Relaxed structures from a DFT study of CF4 adsorbed on bare TiN(111), ending in Ti

They can include metastable forms and reference structures, such as a clean host or a free molecule. Learned potentials proposed many of the starting structures, and made any amorphous part.

A slab (CF4N36O12Ti48, net moment 9.5 μB), relaxed in r2SCAN+rVV10 with the first 48 atoms held:
101
Lattice="10.3475 0 0 -5.1737 8.9612 0 0 0 25" pbc="T T F"
O 1.725 0 5
O 6.898 0 5
O -0.862 1.494 5
O 4.311 1.494 5
O 1.725 2.987 5
O 6.898 2.987 5
O -0.862 4.481 5
O 4.311 4.481 5
O -3.449 5.974 5
O 1.725 5.974 5
O -0.862 7.468 5
O 4.311 7.468 5
Ti 3.449 0 5.95
Ti 8.623 0 5.95
Ti 0.862 1.494 5.95
Ti 6.036 1.494 5.95
Ti -1.725 2.987 5.95
Ti 3.449 2.987 5.95
Ti 0.862 4.481 5.95
Ti 6.036 4.481 5.95
Ti -1.725 5.974 5.95
Ti 3.449 5.974 5.95
Ti -4.311 7.468 5.95
Ti 0.862 7.468 5.95
N 0 0 7.17
N 5.174 0 7.17
N 2.587 1.494 7.17
N 7.761 1.494 7.17
N 0 2.987 7.17
N 5.174 2.987 7.17
N -2.587 4.481 7.17
N 2.587 4.481 7.17
N 0 5.974 7.17
N 5.174 5.974 7.17
N -2.587 7.468 7.17
N 2.587 7.468 7.17
Ti 1.725 0 8.389
Ti 6.898 0 8.389
Ti -0.862 1.494 8.389
Ti 4.311 1.494 8.389
Ti 1.725 2.987 8.389
Ti 6.898 2.987 8.389
Ti -0.862 4.481 8.389
Ti 4.311 4.481 8.389
Ti -3.449 5.974 8.389
Ti 1.725 5.974 8.389
Ti -0.862 7.468 8.389
Ti 4.311 7.468 8.389
N 3.451 0.003 9.629
N 8.625 0.003 9.63
N 0.864 1.497 9.63
N 6.038 1.497 9.63
N -1.722 2.99 9.629
N 3.451 2.99 9.63
N 0.864 4.484 9.63
N 6.038 4.484 9.63
N -1.722 5.978 9.63
N 3.451 5.977 9.63
N -4.309 7.471 9.63
N 0.865 7.471 9.63
Ti 0.001 0.002 10.87
Ti 5.174 0.002 10.868
Ti 2.587 1.494 10.868
Ti 7.761 1.494 10.867
Ti 0.001 2.987 10.868
Ti 5.174 2.988 10.867
Ti -2.585 4.482 10.868
Ti 2.588 4.483 10.869
Ti 0.001 5.975 10.867
Ti 5.175 5.976 10.867
Ti -2.587 7.468 10.867
Ti 2.588 7.469 10.867
N 1.728 0.005 12.086
N 6.902 0.005 12.084
N -0.86 1.499 12.086
N 4.314 1.5 12.085
N 1.727 2.991 12.084
N 6.901 2.991 12.085
N -0.858 4.486 12.084
N 4.316 4.486 12.085
N -3.447 5.98 12.084
N 1.727 5.98 12.085
N -0.86 7.472 12.084
N 4.314 7.472 12.086
Ti 3.459 0.01 13.211
Ti 8.629 0.01 13.214
Ti 0.868 1.503 13.217
Ti 6.041 1.501 13.212
Ti -1.721 3 13.211
Ti 3.454 2.999 13.211
Ti 0.871 4.49 13.212
Ti 6.045 4.491 13.211
Ti -1.72 5.982 13.212
Ti 3.453 5.981 13.213
Ti -4.306 7.478 13.215
Ti 0.867 7.481 13.211
F 0.716 1.123 16.719
F -4.457 7.919 16.748
F 9.192 0.041 16.83
C 0.115 0.046 17.208
F 0.184 0.064 18.527

A slab (CF4N36O12Ti48, net moment 9.5 μB), relaxed in r2SCAN+rVV10 with the first 48 atoms held:
101
Lattice="10.3475 0 0 -5.1737 8.9612 0 0 0 25" pbc="T T F"
O 1.725 0 5
O 6.898 0 5
O -0.862 1.494 5
O 4.311 1.494 5
O 1.725 2.987 5
O 6.898 2.987 5
O -0.862 4.481 5
O 4.311 4.481 5
O -3.449 5.974 5
O 1.725 5.974 5
O -0.862 7.468 5
O 4.311 7.468 5
Ti 3.449 0 5.95
Ti 8.623 0 5.95
Ti 0.862 1.494 5.95
Ti 6.036 1.494 5.95
Ti -1.725 2.987 5.95
Ti 3.449 2.987 5.95
Ti 0.862 4.481 5.95
Ti 6.036 4.481 5.95
Ti -1.725 5.974 5.95
Ti 3.449 5.974 5.95
Ti -4.311 7.468 5.95
Ti 0.862 7.468 5.95
N 0 0 7.17
N 5.174 0 7.17
N 2.587 1.494 7.17
N 7.761 1.494 7.17
N 0 2.987 7.17
N 5.174 2.987 7.17
N -2.587 4.481 7.17
N 2.587 4.481 7.17
N 0 5.974 7.17
N 5.174 5.974 7.17
N -2.587 7.468 7.17
N 2.587 7.468 7.17
Ti 1.725 0 8.389
Ti 6.898 0 8.389
Ti -0.862 1.494 8.389
Ti 4.311 1.494 8.389
Ti 1.725 2.987 8.389
Ti 6.898 2.987 8.389
Ti -0.862 4.481 8.389
Ti 4.311 4.481 8.389
Ti -3.449 5.974 8.389
Ti 1.725 5.974 8.389
Ti -0.862 7.468 8.389
Ti 4.311 7.468 8.389
N 3.451 0.003 9.63
N 8.625 0.003 9.629
N 0.864 1.497 9.63
N 6.037 1.497 9.63
N -1.723 2.991 9.63
N 3.451 2.99 9.63
N 0.865 4.484 9.629
N 6.038 4.484 9.63
N -1.723 5.977 9.629
N 3.451 5.978 9.63
N -4.31 7.471 9.63
N 0.864 7.471 9.629
Ti 0.001 0 10.867
Ti 5.174 0.001 10.866
Ti 2.588 1.495 10.869
Ti 7.762 1.495 10.868
Ti 0 2.988 10.866
Ti 5.175 2.989 10.868
Ti -2.587 4.481 10.867
Ti 2.588 4.481 10.867
Ti 0.001 5.976 10.868
Ti 5.175 5.976 10.87
Ti -2.587 7.468 10.868
Ti 2.588 7.468 10.867
N 1.727 0.003 12.084
N 6.901 0.004 12.084
N -0.858 1.498 12.084
N 4.315 1.498 12.084
N 1.727 2.993 12.085
N 6.901 2.993 12.085
N -0.86 4.484 12.084
N 4.314 4.485 12.086
N -3.445 5.979 12.086
N 1.729 5.979 12.084
N -0.86 7.474 12.084
N 4.314 7.473 12.085
Ti 3.454 0.012 13.211
Ti 8.627 0.013 13.211
Ti 0.87 1.503 13.211
Ti 6.045 1.504 13.211
Ti -1.719 2.995 13.212
Ti 3.453 2.994 13.212
Ti 0.867 4.493 13.21
Ti 6.041 4.491 13.216
Ti -1.714 5.984 13.21
Ti 3.455 5.985 13.212
Ti -4.306 7.477 13.216
Ti 0.867 7.475 13.212
F 6.069 4.832 16.679
F 6.065 6.996 16.743
F 4.221 5.901 17.03
C 5.525 5.897 17.253
F 5.752 5.859 18.554

A slab (CF4N36O12Ti48, net moment 9.5 μB), relaxed in r2SCAN+rVV10 with the first 48 atoms held:
101
Lattice="10.3475 0 0 -5.1737 8.9612 0 0 0 25" pbc="T T F"
O 1.725 0 5
O 6.898 0 5
O -0.862 1.494 5
O 4.311 1.494 5
O 1.725 2.987 5
O 6.898 2.987 5
O -0.862 4.481 5
O 4.311 4.481 5
O -3.449 5.974 5
O 1.725 5.974 5
O -0.862 7.468 5
O 4.311 7.468 5
Ti 3.449 0 5.95
Ti 8.623 0 5.95
Ti 0.862 1.494 5.95
Ti 6.036 1.494 5.95
Ti -1.725 2.987 5.95
Ti 3.449 2.987 5.95
Ti 0.862 4.481 5.95
Ti 6.036 4.481 5.95
Ti -1.725 5.974 5.95
Ti 3.449 5.974 5.95
Ti -4.311 7.468 5.95
Ti 0.862 7.468 5.95
N 0 0 7.17
N 5.174 0 7.17
N 2.587 1.494 7.17
N 7.761 1.494 7.17
N 0 2.987 7.17
N 5.174 2.987 7.17
N -2.587 4.481 7.17
N 2.587 4.481 7.17
N 0 5.974 7.17
N 5.174 5.974 7.17
N -2.587 7.468 7.17
N 2.587 7.468 7.17
Ti 1.725 0 8.389
Ti 6.898 0 8.389
Ti -0.862 1.494 8.389
Ti 4.311 1.494 8.389
Ti 1.725 2.987 8.389
Ti 6.898 2.987 8.389
Ti -0.862 4.481 8.389
Ti 4.311 4.481 8.389
Ti -3.449 5.974 8.389
Ti 1.725 5.974 8.389
Ti -0.862 7.468 8.389
Ti 4.311 7.468 8.389
N 3.451 0.003 9.63
N 8.625 0.003 9.63
N 0.864 1.497 9.63
N 6.037 1.497 9.63
N -1.723 2.991 9.63
N 3.451 2.99 9.63
N 0.864 4.484 9.63
N 6.038 4.484 9.63
N -1.723 5.978 9.63
N 3.451 5.977 9.63
N -4.31 7.471 9.63
N 0.865 7.471 9.63
Ti 0.001 0 10.868
Ti 5.174 0.001 10.867
Ti 2.588 1.495 10.869
Ti 7.762 1.495 10.868
Ti 0.001 2.988 10.867
Ti 5.174 2.989 10.868
Ti -2.587 4.482 10.867
Ti 2.588 4.482 10.868
Ti 0 5.976 10.868
Ti 5.174 5.976 10.87
Ti -2.587 7.469 10.868
Ti 2.588 7.468 10.868
N 1.727 0.004 12.085
N 6.901 0.004 12.084
N -0.859 1.499 12.084
N 4.315 1.498 12.085
N 1.727 2.993 12.085
N 6.901 2.993 12.084
N -0.86 4.485 12.085
N 4.314 4.485 12.086
N -3.446 5.979 12.086
N 1.728 5.979 12.085
N -0.86 7.474 12.085
N 4.314 7.473 12.086
Ti 3.454 0.011 13.212
Ti 8.627 0.013 13.211
Ti 0.87 1.504 13.212
Ti 6.044 1.504 13.211
Ti -1.72 2.996 13.212
Ti 3.453 2.994 13.213
Ti 0.867 4.493 13.211
Ti 6.042 4.491 13.215
Ti -1.716 5.984 13.211
Ti 3.455 5.984 13.215
Ti -4.306 7.477 13.217
Ti 0.867 7.476 13.212
F 5.793 4.968 16.831
F 3.911 6.036 16.782
F 5.779 7.131 16.756
C 5.158 6.06 17.232
F 5.15 6.106 18.552

A slab (CF4N36O12Ti48, net moment 7.4 μB), relaxed in rev-vdW-DF2 with the first 48 atoms held:
101
Lattice="10.362 0 0 -5.181 8.9737 0 0 0 25.035" pbc="T T F"
O 1.727 0 5.007
O 6.908 0 5.007
O -0.863 1.496 5.007
O 4.317 1.496 5.007
O 1.727 2.991 5.007
O 6.908 2.991 5.007
O -0.863 4.487 5.007
O 4.317 4.487 5.007
O -3.454 5.982 5.007
O 1.727 5.982 5.007
O -0.863 7.479 5.007
O 4.317 7.479 5.007
Ti 3.454 0 5.958
Ti 8.635 0 5.958
Ti 0.863 1.496 5.958
Ti 6.045 1.496 5.958
Ti -1.727 2.991 5.958
Ti 3.454 2.991 5.958
Ti 0.863 4.487 5.958
Ti 6.045 4.487 5.958
Ti -1.727 5.982 5.958
Ti 3.454 5.982 5.958
Ti -4.317 7.479 5.958
Ti 0.863 7.479 5.958
N 0 0 7.18
N 5.181 0 7.18
N 2.591 1.496 7.18
N 7.772 1.496 7.18
N 0 2.991 7.18
N 5.181 2.991 7.18
N -2.591 4.487 7.18
N 2.591 4.487 7.18
N 0 5.982 7.18
N 5.181 5.982 7.18
N -2.591 7.479 7.18
N 2.591 7.479 7.18
Ti 1.727 0 8.401
Ti 6.908 0 8.401
Ti -0.863 1.496 8.401
Ti 4.317 1.496 8.401
Ti 1.727 2.991 8.401
Ti 6.908 2.991 8.401
Ti -0.863 4.487 8.401
Ti 4.317 4.487 8.401
Ti -3.454 5.982 8.401
Ti 1.727 5.982 8.401
Ti -0.863 7.479 8.401
Ti 4.317 7.479 8.401
N 3.456 0.003 9.641
N 8.637 0.003 9.641
N 0.865 1.499 9.641
N 6.046 1.499 9.641
N -1.725 2.994 9.641
N 3.456 2.994 9.641
N 0.865 4.49 9.641
N 6.046 4.49 9.641
N -1.725 5.986 9.641
N 3.456 5.986 9.641
N -4.316 7.481 9.641
N 0.865 7.481 9.641
Ti 0.001 0.001 10.881
Ti 5.182 0.001 10.881
Ti 2.591 1.497 10.881
Ti 7.772 1.497 10.881
Ti 0.001 2.993 10.881
Ti 5.182 2.993 10.881
Ti -2.59 4.488 10.881
Ti 2.591 4.488 10.881
Ti 0 5.984 10.881
Ti 5.182 5.984 10.881
Ti -2.59 7.479 10.881
Ti 2.591 7.479 10.881
N 1.729 0.004 12.111
N 6.91 0.004 12.111
N -0.861 1.5 12.111
N 4.32 1.5 12.111
N 1.729 2.996 12.111
N 6.91 2.995 12.111
N -0.861 4.491 12.111
N 4.32 4.491 12.111
N -3.452 5.987 12.111
N 1.729 5.987 12.111
N -0.861 7.482 12.111
N 4.32 7.482 12.111
Ti 3.459 0.009 13.218
Ti 8.64 0.008 13.218
Ti 0.869 1.504 13.218
Ti 6.05 1.504 13.218
Ti -1.722 3 13.218
Ti 3.459 3 13.218
Ti 0.868 4.495 13.218
Ti 6.049 4.495 13.219
Ti -1.722 5.991 13.218
Ti 3.459 5.991 13.219
Ti -4.313 7.487 13.219
Ti 0.868 7.487 13.218
F 5.831 4.867 17.029
F 3.941 5.958 17.031
F 5.832 7.049 17.037
C 5.201 5.957 17.478
F 5.2 5.952 18.812

A slab (CF4N36O12Ti48, net moment 6.9 μB), relaxed in vdW-DF2 with the first 48 atoms held:
101
Lattice="10.6041 0 0 -5.3021 9.1834 0 0 0 25.62" pbc="T T F"
O 1.768 0 5.124
O 7.069 0 5.124
O -0.883 1.531 5.124
O 4.418 1.531 5.124
O 1.768 3.061 5.124
O 7.069 3.061 5.124
O -0.883 4.592 5.124
O 4.418 4.592 5.124
O -3.535 6.122 5.124
O 1.768 6.122 5.124
O -0.883 7.653 5.124
O 4.418 7.653 5.124
Ti 3.534 0 6.098
Ti 8.837 0 6.098
Ti 0.883 1.531 6.098
Ti 6.186 1.531 6.098
Ti -1.768 3.061 6.098
Ti 3.534 3.061 6.098
Ti 0.883 4.592 6.098
Ti 6.186 4.592 6.098
Ti -1.768 6.122 6.098
Ti 3.534 6.122 6.098
Ti -4.418 7.653 6.098
Ti 0.883 7.653 6.098
N 0 0 7.348
N 5.302 0 7.348
N 2.651 1.531 7.348
N 7.953 1.531 7.348
N 0 3.061 7.348
N 5.302 3.061 7.348
N -2.651 4.592 7.348
N 2.651 4.592 7.348
N 0 6.122 7.348
N 5.302 6.122 7.348
N -2.651 7.653 7.348
N 2.651 7.653 7.348
Ti 1.768 0 8.597
Ti 7.069 0 8.597
Ti -0.883 1.531 8.597
Ti 4.418 1.531 8.597
Ti 1.768 3.061 8.597
Ti 7.069 3.061 8.597
Ti -0.883 4.592 8.597
Ti 4.418 4.592 8.597
Ti -3.535 6.122 8.597
Ti 1.768 6.122 8.597
Ti -0.883 7.653 8.597
Ti 4.418 7.653 8.597
N 3.536 0.003 9.863
N 8.838 0.003 9.863
N 0.885 1.533 9.863
N 6.187 1.533 9.863
N -1.766 3.064 9.863
N 3.536 3.064 9.863
N 0.885 4.594 9.863
N 6.187 4.594 9.863
N -1.766 6.125 9.863
N 3.536 6.125 9.863
N -4.417 7.655 9.863
N 0.885 7.655 9.863
Ti 0.001 0.001 11.132
Ti 5.302 0.001 11.133
Ti 2.651 1.531 11.132
Ti 7.954 1.531 11.132
Ti 0 3.062 11.133
Ti 5.303 3.062 11.133
Ti -2.651 4.592 11.133
Ti 2.651 4.592 11.133
Ti 0 6.123 11.132
Ti 5.302 6.123 11.133
Ti -2.651 7.654 11.133
Ti 2.651 7.653 11.133
N 1.769 0.003 12.393
N 7.071 0.003 12.393
N -0.882 1.534 12.393
N 4.42 1.534 12.393
N 1.769 3.065 12.393
N 7.071 3.064 12.393
N -0.882 4.595 12.393
N 4.42 4.595 12.393
N -3.533 6.126 12.392
N 1.769 6.126 12.393
N -0.882 7.656 12.393
N 4.42 7.656 12.392
Ti 3.539 0.008 13.527
Ti 8.841 0.007 13.527
Ti 0.888 1.538 13.527
Ti 6.19 1.538 13.527
Ti -1.763 3.069 13.527
Ti 3.539 3.069 13.527
Ti 0.888 4.6 13.527
Ti 6.19 4.6 13.528
Ti -1.763 6.13 13.527
Ti 3.539 6.13 13.528
Ti -4.414 7.66 13.528
Ti 0.888 7.66 13.527
F 5.988 7.292 17.344
F 5.986 5.085 17.385
F 4.075 6.19 17.382
C 5.354 6.197 17.821
F 5.366 6.223 19.17
